When an O atom (neighbours Ga at 1.86 Å (which has 4 O), Zn at 1.99 Å (4 O), In at 2.12 Å (6 O), Zn at 2.13 Å (4 O)) in amorphous oxide with a metal composition of In:Ga:Zn = 4:2:3 (defect-free, quenched sample 6, 1 eV broadening, energy scale calibrated to ZnO's measured peak) is calculated with r2SCAN with half a core hole (remark: not checked against measurements; a learned potential made the glass), the oxygen K-edge photoabsorption cross section at peak 1 of 2 is 1.49 Mb and the σ_peak (O K-edge, 2nd of 2 peaks) is 0.52 Mb.

When the reaction N-H* + InMe3 → N-InMe2* + CH4 (first ligand exchange) on amorphous Si3N4 with 4.3 NH2 and 4.3 NH per nm² (1.16 nm² cell) is calculated with transition-state theory on r2SCAN+rVV10 (remark: this method missed its lab check on barriers; its edge-sharing tetrahedra may be unusually reactive; one patch of a glass that a learned potential made), the log10(k/s⁻¹) from the adsorbed state at 400 °C is 5.5.

We ran HISS on the vacancy-aluminum pair (Va_O–Al_Ga) in beta-Ga2O3 (on the Ga site with 6 O neighbours at a mean 2.00 Å and the O site with 3 Ga neighbours at a mean 1.87 Å, net spin 1 μB at charge +1 and 0 μB at charge 0, in a metastable form at charge +1) (remark: one charge is never the lowest (negative U); the pair isn't bound at some charges; the host also self-traps holes; such values missed their lab check) and found that its 0 K emission peak width (FWHM) for capture of a VBM hole by the 0 charge state is 0.54 eV.

We ran DFT (r2SCAN) on the silicon-lanthanum pair (Si_Hf–La_Zr) in ordered Hf0.5Zr0.5O2 [Pc] (an ordered alloy, in its lowest form at each charge) (remark: not checked against measurements) and found that its min eig(Pij), elastic dipole tensor, q = -1, EF − E_VBM = 0 (positive for expansion) is 16.7 eV, its middle eigenvalue of the elastic dipole tensor, charge state -1, EF at the valence band maximum (positive for lattice expansion) is 21.0 eV and its largest principal value of the elastic dipole tensor in charge state -1 with the Fermi level at the VBM (positive for lattice expansion) is 26.2 eV.

We ran DFT (r2SCAN) on dissolved Cd in RuTi [Pm-3m] (rich limits set by the pure elements or spontaneous vacancies, ignoring other compounds) (remark: this method missed its lab check; may not be converged with the cell's size; this route is in doubt) and found that its equilibrium activation energy for diffusion by the Ti vacancy mechanism, relative to its most stable site (Ru-rich limit) is 4.92 eV and its activation energy for Ti-vacancy-mediated diffusion at equilibrium under Ti-rich conditions, referenced to the most stable site is 7.70 eV.

When an O atom (bonded to 4 Zn; 2.77 Å from the defect) at an O vacancy holding one H (charge +1; as H on metal; the missing O was bonded to 1 Ga and 3 Zn; nearest metals Ga at 1.7 Å, Zn at 2.2 Å, Zn at 2.3 Å, Zn at 2.6 Å and Zn at 3.4 Å) in amorphous Ga-Zn oxide (Ga:Zn = 1:2) is calculated with DFT (r2SCAN) (remark: such values missed their lab check; a learned potential made the glass), the ¹⁷O C_Q is -1.78 MHz and the EFG asymmetry parameter η is 0.43.

When V-substituted Si3Ge (P-4m2, 2.08% of Si atoms replaced, dopant density 7.5×10²⁰ cm⁻³) (ordered alloy, periodic array of neutral dopants, site beside 2 Si and 2 Ge, at the undoped r2SCAN lattice, site symmetry mm2, no spin-orbit coupling) is calculated with HSE06 on r2SCAN geometries (remark: not checked against measurements; another form is close in energy, and other methods may prefer it), the V contribution to the conduction band minimum is 1.8 % and the spin splitting at the bottom of the conduction band (E_minority − E_majority) is 0.000 eV.

When an H atom (neighbours Zn at 1.68 Å (which has 3 O), Zn at 1.74 Å (3 O); nearest O at 2.58 and 2.63 Å) at an O vacancy with one H 2.1 Å away (charge -1; as H on metal; the missing O was bonded to 1 Ga and 2 Zn; the metals nearest to the vacant site are Ga at 1.4 Å, Zn at 1.7 Å, Zn at 1.7 Å, Zn at 2.9 Å and Ga at 3.2 Å) in amorphous Ga-Zn oxide (Ga:Zn = 1:5) is calculated with LAK on r2SCAN geometries (remark: such values missed their lab check, which had only other elements; a learned potential made the glass; metals trap two of the electrons, and in HSE06 such forms are almost never as stable as charge +1), the ²H C_Q is 0.054 MHz and the EFG asymmetry parameter η is 0.47.